Computed values

Co2NbRh (P4/mmm) by DFT (r2SCAN) -> density of states within about 0.4 eV of the Fermi level 0.779 states/eV per atom
Hf2Si2TaZr (Fmm2) by DFT (r2SCAN) -> energy of formation -0.74 eV per atom